We ran transition-state theory on r²SCAN+rVV10 on the reaction C6H6N* + H2O → aniline + OH* at a full inhibitor layer of aniline (bound by aniline → C6H6N* + ½ H2; 2.7 per nm²) on bare tungsten(110) (1.48 nm² supercell, gas pressure 10 Pa) (remark: this method missed its lab check on layers' densities and losses) and found that its Arrhenius activation energy at 250 °C, relative to the adsorbed state is 0.33 eV, its lg(A/s⁻¹) for the forward reaction of the adsorbed reactant, T = 250 °C is 11.1, its log10 of the rate constant from the adsorbed state in s⁻¹ at 250 °C is 7.9, its base-10 logarithm of the reverse rate coefficient in s⁻¹ at 250 °C is 4.7, its −kB d ln k_des/d(1/T) of the gaseous product at 250 °C is 2.63 eV and its log10 of the prefactor of desorption of the gaseous product in s⁻¹ at 250 °C is 19.9.
When the reaction HfCl4 → HfCl3* + Cl* at a full inhibitor layer of benzoic acid (bound by PhCOOH + OH* → C7H5O2* + H2O; 5.0 per nm²) on amorphous HfO2 film surface with an areal OH density of 6.7/nm² (1.19 nm² supercell, gas pressure 10 Pa) is calculated with transition-state theory on HSE06-D3(BJ)//r²SCAN+rVV10 (remark: not checked against measurements; a higher saddle may lie on the way; one patch of a glass that a learned potential made; with estimated vibrations), the Arrhenius activation energy at 250 °C, relative to the adsorbed state is 2.60 eV, the log10 of the rate constant from the adsorbed state in s⁻¹ at 250 °C is -14.0, the base-10 logarithm of the reverse rate coefficient in s⁻¹ at 250 °C is 10.0 and the base-10 logarithm of the per-site forward rate in s⁻¹ at 250 °C, assuming no reverse reaction is -22.3.
When the reaction MoCl5 → MoCl4* + Cl* at a full inhibitor layer of benzaldehyde (bound by benzaldehyde → benzaldehyde*; 2.2 per nm²), less one molecule per cell, on bare TiN(100) (1.78 nm² cell, gas at 10 Pa) is calculated with transition-state theory on rev-vdW-DF2//r²SCAN+rVV10 (remark: not checked against measurements; an unconfirmed saddle; its electronic state is in doubt; other bonds change too; the inhibitors move aside, over an unknown barrier; with estimated vibrations), the Arrhenius activation energy at 400 °C, relative to the adsorbed state is 0.80 eV, the log10 of the rate constant from the adsorbed state in s⁻¹ at 400 °C is 7.2, the base-10 logarithm of the reverse rate coefficient in s⁻¹ at 400 °C is 6.8 and the base-10 logarithm of the per-site forward rate in s⁻¹ at 400 °C, assuming no reverse reaction is 4.1.
We ran transition-state theory on HSE06-D3(BJ)//r²SCAN+rVV10 on the reaction O-H* + MoCl5 → O-MoCl4* + HCl at a full inhibitor layer of (dimethylamino)trimethylsilane (bound by SiMe3(NMe2) + H* → SiC3H9* + C2H7N; 2.5 per nm²) on α-cristobalite SiO2(101) slab terminated by single silanols at a coverage of 4.9 nm⁻² (1.63 nm² supercell, gas pressure 10 Pa) (remark: not checked against measurements; with estimated vibrations) and found that its Arrhenius activation energy at 400 °C, relative to the adsorbed state is 1.80 eV, its log10 of the rate constant from the adsorbed state in s⁻¹ at 400 °C is -2.8, its base-10 logarithm of the reverse rate coefficient in s⁻¹ at 400 °C is 8.3 and its log10 of the probability of reaction per gas-surface collision at 400 °C is -15.9.
When the reaction O-H* + MoO2Cl2 → O-MoO2Cl* + HCl at a full inhibitor layer of bis(dimethylamino)dimethylsilane (bound by SiMe2(NMe2)2 + H* → SiC4H12N* + C2H7N; 2.0 per nm²) on amorphous MoO3 with 4.1 OH/nm² (model of the native oxide on Mo) (1.46 nm² supercell, gas pressure 10 Pa) is calculated with transition-state theory on r²SCAN+rVV10 (remark: not checked against measurements; from a constrained structure, not a true saddle; one patch of a glass that a learned potential made; with estimated vibrations), the Arrhenius activation energy at 400 °C, relative to the adsorbed state is 0.69 eV, the lg(A/s⁻¹) for the forward reaction of the adsorbed reactant, T = 400 °C is 13.2, the log10 of the rate constant from the adsorbed state in s⁻¹ at 400 °C is 8.1, the base-10 logarithm of the reverse rate coefficient in s⁻¹ at 400 °C is 10.9 and the log10 of the probability of reaction per gas-surface collision at 400 °C is -4.5.
When the reaction [C4H9S]* + Co(CO)3(NO) → [C4H9S]Co(CO)2(NO)* + CO at a full inhibitor layer of butanethiol (bound by BuSH → C4H9S* + ½ H2; 6.1 per nm²), less one molecule per cell, on bare copper(111) (1.48 nm² supercell, gas pressure 10 Pa) is calculated with transition-state theory on r²SCAN+rVV10 (remark: not checked against measurements; the top may be a constrained point on the way into the layer; with estimated vibrations), the Arrhenius activation energy at 250 °C, relative to the adsorbed state is 1.01 eV, the lg(A/s⁻¹) for the forward reaction of the adsorbed reactant, T = 250 °C is 12.5, the log10 of the rate constant from the adsorbed state in s⁻¹ at 250 °C is 2.8, the base-10 logarithm of the reverse rate coefficient in s⁻¹ at 250 °C is 12.2 and the log10 of the probability of reaction per gas-surface collision at 250 °C is -10.3.
We ran transition-state theory on ωB97M-V//r²SCAN+rVV10 on the reaction MoOF3* + H2 → MoHOF2* + HF on AlN(0001) surface (3/4 ML NH2 + 1/4 ML NH3 atop Al) bearing N-MoOF3* formed from N-H* and MoOF4 with release of HF (1.00 nm² supercell, gas pressure 10 Pa) (remark: not checked against measurements; the polar slab has an unscreened field; the precursor's own reaction is doubtful; the reference surface relaxed to a lower form) and found that its Arrhenius activation energy at 250 °C, relative to the adsorbed state is 1.46 eV, its log10 of the rate constant from the adsorbed state in s⁻¹ at 250 °C is -3.9, its base-10 logarithm of the reverse rate coefficient in s⁻¹ at 250 °C is 8.5, its −kB d ln k_des/d(1/T) of the gaseous product at 250 °C is 0.35 eV, its common logarithm of k_des in s⁻¹ for the volatile product at 250 °C is 11.6 and its log10 of the probability of reaction per gas-surface collision at 250 °C is -16.8.
When the reaction Mo(NMe2)3* + H2 → MoH(NMe2)2* + HNMe2 on β-Si3N4(0001) with 6.0 OH and 6.0 NH per nm², carrying the product of O-H* + Mo(NMe2)4 → O-Mo(NMe2)3* + HNMe2 (1.50 nm² supercell, gas pressure 10 Pa) is calculated with transition-state theory on rev-vdW-DF2//r²SCAN+rVV10 (remark: not checked against measurements; a bond of the adsorbed molecule is much longer than in the gas; the precursor's own reaction is doubtful; the slab has a lower form), the Arrhenius activation energy at 250 °C, relative to the adsorbed state is 1.05 eV and the log10 of the rate constant from the adsorbed state in s⁻¹ at 250 °C is 3.3.
When the reaction Ru(PhEt)(Et-chd) → Ru(PhEt)* + Et-chd (Ru(PhEt)(Et-chd) = (1-ethyl-1,4-cyclohexadiene)(ethylbenzene)ruthenium) on amorphous InGaZnO4 film surface with an areal OH density of 6.9/nm² (1.16 nm² supercell, gas pressure 10 Pa) is calculated with transition-state theory on rev-vdW-DF2//r²SCAN+rVV10 (remark: this method missed its lab check on sticking probabilities; a lower path may exist; crowded by its periodic images; one patch of a glass that a learned potential made; the saddle may be that of another motion; the slab has a lower form; with estimated vibrations), the Arrhenius activation energy at 250 °C, relative to the adsorbed state is 1.56 eV and the log10 of the rate constant from the adsorbed state in s⁻¹ at 250 °C is -1.6.
When the reaction Hf(NMe2)4 → C8H23HfN4* + H* (by C-H scission; Hf(NMe2)4 = tetrakis(dimethylamido)hafnium) at a full inhibitor layer of pentanenitrile (bound by BuCN → C5H8N* + ½ H2; 2.5 per nm²), less one molecule per cell, on bare ruthenium(0001) (1.57 nm² supercell, gas pressure 10 Pa) is calculated with transition-state theory on optB88-vdW//r²SCAN+rVV10 (remark: not checked against measurements; a higher saddle may lie on the way; an unconfirmed saddle; with estimated vibrations), the Arrhenius activation energy at 250 °C, relative to the adsorbed state is 0.50 eV, the log10 of the rate constant from the adsorbed state in s⁻¹ at 250 °C is 8.3 and the log10 of the probability of reaction per gas-surface collision at 250 °C is 0.0.
When the reaction MoO2Br* + H2 → MoHO2* + HBr on amorphous TiO2 (4.1 OH per nm²) that has undergone O-H* + MoO2Br2 → O-MoO2Br* + HBr (1.46 nm² supercell, gas pressure 10 Pa) is calculated with transition-state theory on optB88-vdW//r²SCAN+rVV10 (remark: not checked against measurements; one patch of a glass that a learned potential made; the precursor's own reaction is doubtful), the Arrhenius activation energy at 250 °C, relative to the adsorbed state is 1.21 eV, the log10 of the rate constant from the adsorbed state in s⁻¹ at 250 °C is -1.9, the base-10 logarithm of the reverse rate coefficient in s⁻¹ at 250 °C is 8.8, the −kB d ln k_des/d(1/T) of the gaseous product at 250 °C is 0.39 eV, the common logarithm of k_des in s⁻¹ for the volatile product at 250 °C is 11.2 and the log10 of the probability of reaction per gas-surface collision at 250 °C is -14.2.
We ran transition-state theory on rev-vdW-DF2//r²SCAN+rVV10 on the reaction PH2(tBu) → PH(tBu)* + H* (PH2(tBu) = (tert-butyl)phosphine) on bare Ge(100), with buckled dimers (p(2×2)) (1.28 nm² cell, gas at 10 Pa) (remark: this method missed its lab check on sticking probabilities; a lower path may exist) and found that its Arrhenius activation energy at 250 °C, relative to the adsorbed state is 0.81 eV, its log10 of the rate constant from the adsorbed state in s⁻¹ at 250 °C is 4.9, its base-10 logarithm of the reverse rate coefficient in s⁻¹ at 250 °C is 3.8 and its base-10 logarithm of the per-site forward rate in s⁻¹ at 250 °C, assuming no reverse reaction is 3.1.